DFT results

Crystal	Symmetry	Method	Density [g/cm3]	Signed distance to the hull of all other phases (positive above) [meV atom⁻¹]	Atomisation energy per atom [eV atom⁻¹]
Mg2TaN3	C2/m	r²SCAN	7.23	-84	5.61